First-principles data

Formula; Space group; System; Method; Remark; Result; measured
C54-titanium disilicide; -; under biaxial strain of +3.6% in the (001) plane; SCAN; -; density of states within about 0.2 eV of the Fermi level 0.330 states/eV per atom; -
platinum disulphide (PtS2); -; 2D form, with the lattice vectors of PtSe2; DFT-PBE; -; electron affinity 4.83 eV; -
CePtIn; P-62m; -; RPBE+SOC; -; density of states within about 0.2 eV of the Fermi level 1.655 states/eV per atom; -
Li2FeVF7; Imm2; -; PBE+U; -; largest spin moment on one atom 3.780 μB; -
gallium mononitride (GaN); -; -; GW (G0W0@PBE); -; calculated band gap 2.82 eV; band gap = 3.4 eV (wurtzite, at Γ)
ordered Ba0.5Sr0.5Pd2Sb2; C2/m; -; PET-OMAD-S (machine-learned potential); -; volume 23.7 Å³ per atom; -
Sr4AlTaO8; C2/m; -; DFT-HSE06; -; calculated smallest direct gap 4.627 eV; -
Na2Zn; I4/mcm; -; DFT-PBE; -; "density of states within about 0.2 eV of the Fermi level 0.432 states/eV per atom; shear modulus (Hill average) 7.30 GPa; Young's modulus (Hill average) 18.62 GPa; elastic constant C11 21.40 GPa; elastic constant C12 14.58 GPa; elastic constant C13 7.19 GPa"; -
lead(II) titanate (PbTiO3); R3m; under uniaxial strain of -2% in the [0001] direction; GW (G0W0@PBE); -; calculated band gap 3.51 eV; -
TiGe; P6_3/mmc; -; DFT-r2SCAN; doubtful; mean Fermi velocity 3.041 10⁵ m/s; -
TaVO4; Cmmm; -; DFT (LDA); -; net moment 0.31 μB per atom; -
GdNi; Cmcm; under uniaxial strain of -3.6% in the [001] direction; MACE-MPA-0 (machine-learned potential); -; "energy relative to the unstrained cell 2.960 meV/atom; uniaxial stress, positive in tension -1.240 GPa"; -
Ru4Pb3Si; R3; -; PET-MAD-S 1.6 (machine-learned potential); -; bulk modulus 114 GPa; -
CuNiSeTe; R3m; 4 GPa; DFT-PBEsol; -; "density of states within about 0.2 eV of the Fermi level 0.598 states/eV per atom; mean Fermi velocity 5.669 10⁵ m/s"; -
ordered BaSn0.5Ge0.5Se2; -; 2D form, with the lattice vectors of Ba2SnGeS4; GLLB-SC; doubtful: the gap is so narrow that the bands may be inverted; mean electron mass 0.18 electron masses; -
Y4Ti3SnO14; R-3m; shear strain of +3% between the [1-100] and [11-20] directions; DFT-PBEsol; doubtful; hole mass (harmonic mean over directions) 0.790 m_e; -